According to ωB97M-V//ωB97X-D3(BJ), the product-complex minimum on the gas-phase potential energy surface for the protolysis TiHBr3 + H2 → TiH2Br2 + HBr (2S+1 = 1) (remark: not checked against measurements) has an enthalpy minus the summed enthalpies of the isolated reactants, all at 298 K of 147.1 kJ/mol.